| crystal | system | theory | remark | result |
|---|---|---|---|---|
| gaseous WCl3Br | name: bromotrichlorotungsten | ωB97M-V//ωB97X-D3(BJ) | - | ΔE_relax (cation, neutral geometry → cation geometry) -0.25 eV; ΔE for anion relaxation from the neutral equilibrium structure -0.73 eV |
| gaseous TiCl2(OEt) | name: dichloro(ethoxo)titanium | ωB97M-V//ωB97X-D3(BJ) | - | ΔE_relax (cation, neutral geometry → cation geometry) -0.34 eV |
| gaseous GeBrI | name: bromoiodogermylene | ωB97M-V//ωB97X-D3(BJ) | - | ΔE_relax (cation, neutral geometry → cation geometry) -0.23 eV; ΔE for anion relaxation from the neutral equilibrium structure -0.26 eV |
| gaseous VI2 | name: vanadium diiodide | ωB97M-V//ωB97X-D3(BJ) | spin-contaminated | ΔE_relax (cation, neutral geometry → cation geometry) -0.37 eV |
| gaseous W(O)H2 | name: dihydridooxotungsten | ωB97M-V//ωB97X-D3(BJ) | - | ΔE_relax (cation, neutral geometry → cation geometry) -1.31 eV |
| gaseous Ni(CO)2(py) | name: dicarbonyl(pyridine)nickel | ωB97M-V//ωB97X-D3(BJ) | - | ΔE_relax (cation, neutral geometry → cation geometry) -0.64 eV; ΔE for anion relaxation from the neutral equilibrium structure -0.20 eV |
| gaseous CH2ClI | name: chloroiodomethane | ωB97M-V//ωB97X-D3(BJ) | - | ΔE_relax (cation, neutral geometry → cation geometry) -0.18 eV |
| gaseous GaMe2(OAc) | name: (acetato)dimethylgallium | ωB97M-V//ωB97X-D3(BJ) | - | ΔE_relax (cation, neutral geometry → cation geometry) -0.91 eV |
| gaseous RuBr2(CO)4 | name: dibromotetracarbonylruthenium | ωB97M-V//ωB97X-D3(BJ) | - | ΔE_relax (cation, neutral geometry → cation geometry) -0.70 eV; ΔE for relaxation of the anion from the neutral geometry to a weakly bound fragment complex -0.79 eV |
| gaseous FeF2(CO)3 | name: tricarbonyldifluoroiron | ωB97M-V//ωB97X-D3(BJ) | a ground state's spin is unsure | ΔE_relax (cation, neutral geometry → cation geometry) -0.34 eV |
| gaseous SiCl2(NH2) | name: amidodichlorosilicon | ωB97M-V//ωB97X-D3(BJ) | - | ΔE_relax (cation, neutral geometry → cation geometry) -1.32 eV; ΔE for anion relaxation from the neutral equilibrium structure -1.11 eV |
| gaseous InCl2I | name: dichloroiodoindium | ωB97M-V//ωB97X-D3(BJ) | - | ΔE_relax (cation, neutral geometry → cation geometry) -0.50 eV; ΔE for anion relaxation from the neutral equilibrium structure -1.30 eV |
| gaseous BH2(NHMe) | name: (methylamino)borane | ωB97M-V//ωB97X-D3(BJ) | - | ΔE_relax (cation, neutral geometry → cation geometry) -0.44 eV |
| gaseous PhSH | name: benzenethiol | ωB97M-V//ωB97X-D3(BJ) | - | ΔE_relax (cation, neutral geometry → cation geometry) -0.14 eV |
| gaseous SiMeI2 | name: diiodo(methyl)silicon | ωB97M-V//ωB97X-D3(BJ) | - | ΔE_relax (cation, neutral geometry → cation geometry) -0.95 eV; ΔE for anion relaxation from the neutral equilibrium structure -0.92 eV |
| gaseous Zr(MeCp)Me | name: methyl(methylcyclopentadienyl)zirconium | ωB97M-V//ωB97X-D3(BJ) | - | ΔE_relax (cation, neutral geometry → cation geometry) -0.16 eV |